Calculated properties

formula  space group  case  functional  remark  result
MoCoSi  -  thin film exposing the (110) face, about 8 Å thick (on the ordered crystal's own axes), with Ti for the outermost Co  DFT-PBE  -  average nearest-neighbor distance 2.383 Å; distance between the outermost atomic planes 6.835 Å; distance from a substituted site to the nearest host atom in the film 2.494 Å
ordered YGa$_{0.75}$Al$_{0.25}$N$_{2}$  No. 6  -  PET-MAD-S 1.6+D3(BJ) (machine-learned potential)  -  incompressibility 118 GPa
monoclinic HfO$_{2}$  -  (0 0 1) facet, 7.8 Å film  DFT (r2SCAN)  doubtful: it includes the strain energy of another functional's geometry  surface energy per unit area 1.7 J m-2
Rb$_{3}$AgCr$_{2}$O$_{8}$  No. 164  -  DFT-PBE  -  ΔE$_{f}$ -1.8 eV/atom
Hf$_{2}$TiN$_{3}$  No. 164  (10-10) facet, 10.8 Å film  DFT-PBEsol  -  mean density of states in a window of roughly ±0.2 eV centred on E$_{F}$ 0.373 states/eV per atom
rock-salt TiN  No. 225  O$_{N}$ center, 12.5% O  DFT-PBE  -  mean density of states in a window of roughly ±0.4 eV centred on E$_{F}$ 0.402 states/eV per atom
SnPbS$_{2}$  No. 123  (1 1 0) facet, 11.7 Å film  PET-OMat-S (machine-learned potential)  -  surface energy per unit area 0.1 J m-2
phenacite-type Ge$_{3}$N$_{4}$  -  N$_{i}^{0}$ center, 42-atom cell, N-rich  PET-OMat-S (machine-learned potential)  -  defect formation enthalpy ΔH$_{f}$ 4.5 eV